Computed values

an intermediate of the gas-phase ligand exchange TaI5 + AlCl3 → TaClI4 + AlCl2I, singlet, with both the old and the new bonds
functional: PW6B95-D3(BJ)//ωB97X-D3(BJ)
remark: not checked against measurements
enthalpy relative to the separated reactants at 298 K: -102.9 kJ mol⁻¹

OsYB2 (No. 62), r2SCAN-relaxed structure, b < a < c
functional: LAK
(ρ₀λ)_a, constant mean free path: 29.3 ×10⁻¹⁶ Ω m²
ρλ along the b axis at constant λ: 35.9 ×10⁻¹⁶ Ω m²
ρ₀λ product along c (constant mean free path approximation): 40.9 ×10⁻¹⁶ Ω m²
ratio λ/⟨σ⟩ of mean free path to direction-averaged conductivity (constant λ): 34.7 ×10⁻¹⁶ Ω m²

three-coordinated Ge defect (2 × Ge, 1 × O neighbors) near the interface of Ge(001) with Al2O3, 0.3 Å into the Ge from interface 2, the lower (001) face of Ge against Al2O3, total charge 0, reaction: Ge• + HF → Ge-F + H
functional: r2SCAN meta-GGA
remark: one path at one site in one model; the released atom ends up bonded, not free; not checked against measurements
ΔEFS vs. DB⁰ + HF(g): -0.24 eV
ΔE of reaction, isolated reactants to isolated products: 1.68 eV

the aqueous equilibrium [Pt(H2O)4]²⁺ + C3H2O4²⁻ ⇌ [Pt(C3H2O4)(H2O)2] + 2 H2O, ligand, in any protonation state: malonate
functional: PBE0-D3(BJ)/SMD//B3LYP-D4 with 12 explicit outer waters
remark: the same calculation in ωB97M-V/SMD missed its lab check; the method's mean absolute error on like measurements is 2.2 log units
log10 of the stability constant at 25 °C: 11.0